DFT (LDA) predicts that Ag₂O (space group Fm3̄m, no. 225) (on the lattice of Na2O) has a calculated Eg of 0.00 eV. Experimentally, unstrained Ag2O (Pn-3m) has a band gap of 1.46 eV. DFT-PBE gives a freestanding sheet of ZnS a calculated Eg of 2.54 eV. DFT-PBE gives CuAu-I GaAlAs₂ (-3% biaxial strain in the (110) plane) a calculated Eg of 0.91 eV. DFT-r2SCAN gives NbSTe (space group P6̄m2, no. 187) (P-6m2 order with 30% unlike pairs) a calculated Eg of 0.00 eV. DFT-PBE gives NbTa₂TiN₄ (space group R3m, no. 160) (at 8 GPa) a calculated Eg of 0.00 eV. DFT-PBEsol predicts that WZrSe₄ (space group P4/mmm, no. 123) has a calculated Eg of 0.00 eV. GW (G₀W₀@PBE) predicts that wurtzite SiC (-2% biaxial strain in the (11-20) plane) has a calculated Eg of 3.02 eV. In experiments on unstrained SiC (2H, P63mc), the band gap is 3.3 eV. GW (G₀W₀@LDA) gives zinc-blende ZnO a calculated Eg of 2.23 eV. Measurements on it find a band gap of 3.27 eV (zinc blende). HSE06@PBE gives RbYOTe (space group Pmm2) a calculated Eg of 0.86 eV. HSE06@PBE gives orthorhombic MgSiN₂ (+3% biaxial strain in the (010) plane) a calculated Eg of 5.15 eV. In the lab, unstrained MgSiN2 (Pna21) shows a band gap of 5.6 eV (X-ray emission and absorption). DFT-HSE06 gives cubic ZrPbO₃ (space group Pm3̄m, no. 221) a calculated Eg of 3.48 eV. rev-vdW-DF2 gives SnHfSe₄ (space group P3̄m1, no. 164) (at 1.5 GPa) a calculated Eg of 0.19 eV.